Formula, Space group, Case, Method, Remark, Surface energy [J m-2]
(010)-oriented triclinic SiPO3N surface, P1, -, DFT (r2SCAN), may be polar, 1.76
(213)-oriented tetragonal Sc2Pt2SnTe surface, I-42d, -, DFT (r2SCAN), may be polar, 1.33
(111)-oriented orthorhombic ScIrSe3 surface, Pna2_1, -, r²SCAN+rVV10, may be polar, 0.82
(110)-oriented cubic Cu7SnS8 surface, F-43m, -, DFT (r2SCAN), -, 0.43
(110)-oriented orthorhombic GdMnNi2Cu2 surface, Imm2, -, DFT (r2SCAN), -, 1.63
(010)-oriented orthorhombic Hf3RhO surface, Cmcm, -, DFT-PBEsol, -, 1.67
VRuSi, P63/mmc, (10-13) surface, DFT (r2SCAN), perhaps lowered by a distortion, 1.95
Cs5RbIn2Bi2As2, Cm, (010) surface, r²SCAN+rVV10, -, 0.47
rhombohedral LaGaO3, R-3c, (11-20) surface, DFT (r2SCAN), -, 1.19
(010)-oriented orthorhombic Th2Te5 surface, Cmcm, -, r²SCAN+D4, -, 0.15
(101)-oriented tetragonal La2BiO2 surface, I4/mmm, -, r²SCAN+rVV10, -, 0.85
(-121)-oriented triclinic LaSm2Th4N7 surface, P1, -, DFT (r2SCAN), -, 1.14
(10-11)-oriented rhombohedral Dy9H11S8 surface, R-3m, another cut, r²SCAN+rVV10, may be polar, 1.49
(010)-oriented orthorhombic Mg2SnN surface, Pbcm, -, DFT (r2SCAN), perhaps lowered by a distortion, 0.78
(110)-oriented orthorhombic Hf4NiPt3 surface, Pmm2, no spin, DFT (r2SCAN), -, 1.79
ZnInSbTe, Pca21, (100) surface, DFT (r2SCAN), -, 0.34
(010)-oriented monoclinic Mg2AlTaN4 surface, Pc, -, DFT (r2SCAN), -, 1.57
(012)-oriented orthorhombic Zr6ON2 surface, Pnnm, -, DFT (r2SCAN), -, 2.18
(100)-oriented tetragonal Ba5PdHf4O14 surface, P4/m, -, r²SCAN+rVV10, may be polar, 1.81
Hg2Si3S8, P-4, (100) surface, r²SCAN+rVV10, -, 0.51
(001)-oriented tetragonal Li5Pd2As surface, P4/mmm, another cut, DFT (r2SCAN), -, 0.56
(10-12)-oriented hexagonal W2Si3As3SeS3 surface, P-6, -, r²SCAN+D4, may be polar, 0.94
La2Bi2Ti3O12, Aea2, (151) surface, DFT (r2SCAN), -, 1.07
(100)-oriented tetragonal MgNiMnF6 surface, P-42_1m, -, r²SCAN+U, -, 0.77
(0001)-oriented hexagonal BaCu2 surface, P6/mmm, -, r²SCAN+rVV10, -, 0.95
cubic aluminium antimonide (AlSb), Pm-3n, (211) surface plane, r²SCAN+rVV10, -, 0.44
Sr2LaV2O7, I4/mmm, (001) surface, DFT (r2SCAN), -, 0.78
(100)-oriented Th3P4-type trititanium tetranitride surface, I-43d, -, DFT (r2SCAN), may be polar, 1.41
(201)-oriented triclinic (BF3)(SOClF)(CF4)2 surface, P1, -, r²SCAN+D4, -, 0.07
hexagonal dicalcium silicide (Ca2Si), P6_3/mmc, (10-13) surface plane, r²SCAN+rVV10, perhaps lowered by a distortion, 0.49
(20-21)-oriented hexagonal BiIn2GaO5 surface, P-6m2, -, DFT (r2SCAN), -, 1.02
(11-1)-oriented monoclinic InSb3O6 surface, C2, -, r²SCAN+rVV10, -, 0.70